r2SCAN gives a Zn atom (bonded to 5 O; 3.85 Å from the defect) at an O vacancy (charge 0; the missing O was bonded to 2 In and 1 Zn; nearest metals Zn at 1.7 Å, In at 1.8 Å, In at 2.3 Å, Ga at 3.2 Å and Ga at 3.2 Å) in InGaZnO$_4$ (amorphous, quench rate = 270 K/ps) (remark: not checked against measurements; a learned potential made the glass; with the core hole its sign may differ) an initial-state chemical shift of the Zn 1s binding energy from its mean in the defect-free film of -0.14 eV and a defect-induced initial-state shift in the Zn 1s binding energy of the same atom of 0.05 eV.